Simulation summary

rev-vdW-DF2 predicts that Si2H6 on Si-terminated NbSi2(10-12) with 9.1 Cl atoms per nm² preadsorbed (in-plane cell area 1.53 nm²) (remark: the surface itself rearranges; the layer rearranges into a lower form than its reference; an adsorbed state may be short-lived; it may split as it lands; the layer has a lower arrangement that the search missed; the search may have missed a lower arrangement of the layer; may include a further rebuilding of the surface) has a maximum Si–H bond distance in the adsorbate of 1.50 angstrom and a Si–Si bond length in the adsorbate of 2.35 angstrom.